Calculated properties

Y3AlO in Pm-3m, #221, element: O, hole: half by r²SCAN, with half a hole => O K-edge position E0 (first inflection, half core hole) 531.7 eV, energy of the first O K-edge XANES peak in the half-core-hole approximation 532.37 eV, σ_abs at the first O K-edge peak (0.5 core hole) 0.946 Mb, photon energy of the strongest O K-edge X-ray absorption peak with half a 1s electron removed 536.8 eV